Calculated properties

Compound & Space group & Case & Method & Remark & Result \\
\hline
IM3 in the aqueous-phase attack of HF on the Si-N bond of SiF3-N(SiH3)2 (Si₃N₄ cluster model) & - & 1 further explicit water, etchant at 1 mol/L, associative path; at this point: adduct & ωB97M-V/SMD//B3LYP-D4 & - & Wiberg index of the scissile Si–N bond to the leaving group 0.43; partial charge on the central Si from IAO population analysis 1.98 e; IAO partial charge of the leaving nitrogen atom -1.09 e; Wiberg bond order (WBO) of the new silicon–oxygen bond 0.36 \\
gas-phase reaction Al(CH3CH(CH3)O)(CH3)2 + Si(OH)3(Si(OH)3) → Al(CH3CH(CH3)O)(Si(OH)3)(CH3) + Si(OH)3(CH3) & - & second reactant: a molecular model of an oxygen vacancy, which is an Si-Si bond; surface modeled: silica & PW6B95-D3(BJ)//ωB97X-D3(BJ) & not checked against measurements; the pair has a much lower bound form, so the molecule may stay on the site instead & enthalpy change from reactants to products at 298 K -10.3 kJ/mol \\
gaseous Ti(NHtBu)(OMe)3 & - & name: (tert-butylamido)trimethoxotitanium & PBE0-D3(BJ)//ωB97X-D3(BJ) & not checked against measurements & vertical ionisation energy (VIE) 8.00 eV; adiabatic ionisation potential (AIP) 7.21 eV; EA (adiabatic) 0.38 eV; E(neutral) − E(anion) at the anion's equilibrium geometry 1.11 eV \\
uncharged 180° domain wall in an NbOI2-type monolayer of NbOClI (Cl and I on alternate bridges, with the metals paired across Cl) & - & started within a pair of chains, two walls per 2 cells & DFT (PBEsol) & not checked against measurements; the wall may be at a saddle, and functionals differ widely & wall line energy γDW (negative values indicate a preference for stripes) 0.47 meV/Å; ratio of the peak polar displacement between domain walls to that of the monodomain layer 0.89 \\
2H-WSe2 (P63/mmc) with O on 6.25% of the Se sites (2.0×10²¹ cm⁻³) & - & bulk layered crystal, periodic array of neutral dopants, at the undoped r2SCAN+rVV10 lattice, no spin-orbit coupling & r²SCAN on r²SCAN+rVV10 geometries & the same calculation in HSE06 missed its lab check; other states lie between the host-like edges & calculated bandgap shift upon doping, measured between the host-like band edges -0.040 eV \\
F solute at the Σ17 (530)[001] symmetrical tilt GB in bcc W & - & one solute atom per 0.88 nm² & RPBE & only its sign in r2SCAN was checked against measurements; a lower, rearranged form isn't counted & effect of solute on work of separation, per solute atom, Rice-Wang (positive = cohesion-enhancing, negative = embrittling), without solute rearrangement to other surface sites -3.14 eV \\
4H-SiC & P63mc & Sc on Si's site next to a vacancy of C, on the hexagonal site of C and the quasi-cubic site of Si, net spin 1 μB at charge 0 and 0 μB at charge -1 & DFT (r2SCAN) & the spin is unsure; such barriers missed their lab check, and real ones can be far lower & nonradiative electron capture barrier in the Marcus approximation, charge state 0 before capture 0.16 eV; hole capture barrier from Marcus theory (initial charge state -1) 1.07 eV \\
NZr & Fm-3m, cubic & interstitial vanadium diffusion & optB86b-vdW on r²SCAN geometries & not checked against measurements & Em (3D) 0.71 eV; solution energy at the highest saddle point, relative to bulk V 8.32 eV \\